First-principles data

When Te on P's site in zinc-blende GaP in F-43m (charge +1, atom: Ga with 3 P at 2.33 Å and 1 Te at 2.64 Å, 2.6 Å from the defect) is calculated with r²SCAN ΔSCF (remark: such values missed their lab check, which had only other elements; one k-point can split like atoms by about 0.3 eV), the Ga 2p XPS chemical shift relative to the defect-free host is 0.52 eV, the Ga 2p initial-state CLS vs. defect-free bulk is 0.54 eV and the ΔEB(Ga 2p) due to final-state effects (vs. the pristine host) is -0.02 eV.
We ran r2SCAN on a Ga atom (bonded to 5 O; 2.59 Å from the defect) at interstitial H (charge -1; as a hydroxyl; nearest metals Ga at 2.4 Å, Ga at 2.5 Å, Ga at 2.6 Å, Ga at 2.6 Å and Ga at 2.9 Å) in amorphous Ga2O3 (remark: not checked against measurements; a learned potential made the glass; metals trap two of the electrons; includes a lasting rearrangement of the glass; without the cell's charged background, about 0.2 eV higher per unit of positive charge; with the core hole its sign may differ) and found that its initial-state Ga 1s core-level binding energy shift relative to the Ga average in the defect-free film is 0.05 eV and its initial-state Ga 1s core-level shift (CLS) from the same atom's binding energy in the pristine structure is -0.23 eV.
We ran r²SCAN+rVV10 on the band of the torsion of CH3 bonded to N (mixed with the skeletal bend at Hf bonded to three N and O; 3 modes per cell) at the reacting site after the step O-H* + Hf(NMe2)4 → O-Hf(NMe2)3* + HNMe2 on β-Si3N4(0001) with 6.0 OH/nm² and 6.0 NH/nm² (simulation cell of 1.5 nm²) (remark: the product may have lower forms; less sure, as it couples to atoms that were held) and found that its band composition (share of the assigned motion) is 45 %.
We ran HSE06 on a fluorine substitutional on tellurium in rhombohedral Bi3SbTe6 in R-3m, #166 (alloy with ordered site occupancy, 3a crystallographic site with 6 adjacent bismuth atoms, 3.26 Å away on average, μi set to the energy per atom of each pure element) (remark: not checked against measurements) and found that its defect formation energy E^f for a mid-gap Fermi level is -1.94 eV, its defect charge state q (EF at midgap) is 1 e, its formation energy at the VBM for charge state +1 is -2.30 eV and its formation energy at the VBM for charge state -1 is -1.06 eV.
When an additional O atom in a-Ir45Ta55 (single model, ground-state site, Ta neighbours (2.10, 2.12, 2.16, 2.23, 2.50 Å), ZPE not included) is calculated with PBEsol on rescaled r²SCAN geometries (remark: not checked against measurements; the glass itself settled at a site, which makes this unsure; a most stable site has a host atom moved to another place, and a lower one may have been missed; a learned potential made the glass), the ΔE_sol per atom from triplet O2(g) at the lowest-energy site is -4.12 eV.
We ran r²SCAN with semicore states on an In atom (bonded to 5 O at 2.14 to 2.29 Å) in amorphous In-Zn oxide (In:Zn = 5:1) (defect-free, quenched sample 4) (remark: such values missed their lab check, which had only other elements; a learned potential made the glass) and found that its ¹¹⁵In NMR quadrupolar coupling parameter C_Q is 155 MHz.
We ran PBE0-D3(BJ)/SMD//B3LYP-D4 with no outer waters on the aqueous conversion of [Zn(C10H13N2O8)]⁻ (distorted octahedral, singlet, ligand bound by 2 amine N and 4 carboxyl O, protonated at carboxyl O) to [Zn(C10H13N2O8)(H2O)]⁻ (octahedral, singlet, ligand bound by 2 amine N and 3 carboxyl O, protonated at carboxyl O) (balanced by liquid water; ligand, in any protonation state: ethylenediaminetetraacetate) (remark: not checked against measurements) and found that its Gibbs energy change under standard-state conditions at 25 °C is 14.3 kJ mol⁻¹.
When the band of the rock of CH2 bonded to two C (the lower in wavenumber of 2 such; one mode per cell) at the reacting site after the step O-H* + Ir(MeCp)(chd) → O-Ir(chd)* + MeCpH (chd = 1,3-cyclohexadiene) on OH-terminated α-cristobalite SiO2(101) with 4.9 single Si-OH groups per nm² (simulation cell of 1.6 nm²) is calculated with r²SCAN+rVV10 (remark: not checked against measurements; the product may have lower forms), the per-cell infrared absorption intensity for light polarized normal to the surface is 1.1 km/mol.
We ran r²SCAN+rVV10 on Mg-doped, O-deficient tetragonal Hf0.75Zr0.25O2 (P42/nmc) with Mg on 3.12% of cation sites and compensating vacancies on 1.56% of O sites (cell and ions relaxed to zero stress, single Hf23Zr8MgO63 SQS cell) (remark: this method missed its lab check) and found that its E − E_Pca2_1 is 47.4 meV per formula unit.
We ran r2SCAN on Al on Si's site next to Ti on Hf's site in HfSiO4 in I41/amd (charge -1, atom: Ti with 8 O at 1.89 to 2.29 Å, part of the defect) and found that its ground-state partial charge on titanium from Bader analysis is 2.38 e.
When sulfur hopping between interstitial positions in cubic Pt in Fm-3m, #225 (H2S/H2 atmosphere at 1 bar per gas, treated as a dilute solid solution with no compound precipitation) is calculated with r²SCAN + harmonic transition-state theory (remark: not checked against measurements; run without spin, though r2SCAN would give the crystal moments; the small cell strains the interstitial, raising its energy; the small cell strains the saddle, raising its energy), the base-10 logarithm of the permeability in atoms per meter per second at 100 °C is -28.8, the base-10 logarithm of the permeability in atoms per meter per second at 400 °C is -7.2 and the base-10 logarithm of the permeability in atoms per meter per second at 800 °C is 3.0.
We ran rev-vdW-DF2 on SiCl4 adsorbed on the silicon-terminated (112) face of tetragonal MoSi2 already covered with 14.5 fluorine atoms per square nanometer (A = 1.24 nm²) (remark: this method missed its lab check on clean surfaces; the surface itself rearranges; the layer has a lower arrangement that the search missed; may include a further rebuilding of the surface) and found that its adsorption energy ΔE_ads (exothermic negative) is -0.40 eV and its change in adsorption energy relative to the clean surface (positive = weaker binding) is 0.01 eV.
We ran r2SCAN on diamond (Fd-3m) with 0.781% of the C atoms replaced by As (1.4×10²¹ cm⁻³) (periodic charge-neutral doping, pristine r2SCAN lattice constants, SOC not included) (remark: not checked against measurements) and found that its electron Fermi energy referenced to the conduction band edge is 0.270 eV.
We ran PBEsol on r²SCAN+rVV10 geometries on an unsupported 6-cation-layer (111) slab cleaved from ferroelectric o-ZrO2 (Pca21) (polar axis c, with 1 × (OH⁻ added on the positive face and H⁺ added on the negative face), doped with 1 Ge for Zr per 46 Å² cell, dopants in the outermost cation layer at the polarization's negative face) (remark: the same calculation in r2SCAN+rVV10 missed its lab check; includes a lasting rearrangement of the host) and found that its segregation energy of Ge from the film's middle, negative if favorable is -0.479 eV per Ge.
We ran r2SCAN on Br at a vacancy trap on the Ni sublattice of orthorhombic Ni2Si in Pnma, #62 (preferred of the inequivalent Ni sites, Br with 9 Ni and 1 Si nearest neighbours, one Si taken from its own site to occupy an Ni site) (remark: not checked against measurements; the whole cell distorts with the interstitial, so it may depend much on the cell's size; the small cell strains the interstitial, raising its energy; includes the vacancy's move to another kind of site) and found that its binding energy Eb between the vacancy and the Br interstitial (zero-point vibrations omitted, positive if binding is favourable) is 2.98 eV and its E_bind(Br_i–vacancy) incl. ZPE (attraction positive) is 2.98 eV.
When a C atom (bonded to 3 H and C; one of 4 alike) of intact adsorbed Si(OEt)4 on a-Al2O3 (7.2 OH/nm²) (adsorption density 0.45 nm⁻²) is calculated with PBEsol ΔSCF on r²SCAN+rVV10 geometries (remark: its lab check passed, but had no case like this; one small patch, and a learned potential made the glass; the surface is metastable, as it has a lower form), the C 1s BE (vs. E_vac of the adsorbate-free surface, one-point calibration to experiment) is 290.46 eV.